When Al3NAsSb (P3m1) is calculated with PET-MAD-S 1.6 (machine-learned potential) (remark: without LO-TO splitting), the top optical phonon is 727 cm-1.
When ordered AlTe0.5S0.5 (Fmmm) is calculated with PBEsol, the volume is 24 Å³/atom.